Computed values

When ZnNiP4O12 (space group C2/c, monoclinic) is calculated with r2SCAN+U and HSE06, the high-frequency dielectric constant ε_∞ is 2.67, the phonon contribution to the static permittivity is 3.47, the RI is 1.63, the double refraction is 0.018, the reflectivity below the band gap is 0.058 and the electronic polarizability α_e is 17.9 Å³ per formula unit.
We ran r²SCAN on ZnPtTeO6 (space group P4_2nm, tetragonal) and found that its maximum longitudinal piezoelectric coefficient e_33* is 0.16 C m⁻², its largest longitudinal piezoelectric modulus d is 0.9 pC/N, its largest piezoelectric shear constant d is 2.3 pC/N, its hydrostatic piezoelectric strain coefficient (magnitude) is 0.0 pC/N, its largest longitudinal open-circuit electric field per unit uniaxial stress is 8.3 mV m/N and its highest thickness coupling coefficient k_t² is 0.1 %.
When La4N2Te2S (space group C2/m) (at 600 K) is calculated with r2SCAN+rVV10, the a-axis lattice thermal conductivity of a single 100 nm grain is 1.2 W m-1 K-1, the grain-interior phonon thermal conductivity parallel to b at 100 nm grain size is 2.3 W m-1 K-1 and the c-axis κ_ph within one 100 nm crystallite is 0.95 W m-1 K-1.
When Ba2MgGa2P4 (space group C2/m, monoclinic) is calculated with r2SCAN + spin-orbit coupling (remark: The undoped crystal's own electrons and holes change the coefficient by 10 μV/K or more up to 10¹⁹ per cm³ at 600 K and up to 10²⁰ at 900 K, and the second set's often at heavier doping and lower temperature too. Those values, of which some even have their sign reversed, hang on the gap, and on giving electrons and holes the same relaxation time. r2SCAN usually makes a gap too narrow. HSE06 gives these bands a gap of 0.91 eV), the ratio of electrical conductivity to relaxation time at 300 K without doping is 0.00015 ×10¹⁸ per Ω m s, the ratio of electrical conductivity to relaxation time at 600 K without doping is 0.086 ×10¹⁸ per Ω m s and the ratio of electrical conductivity to relaxation time at 900 K without doping is 0.86 ×10¹⁸ per Ω m s.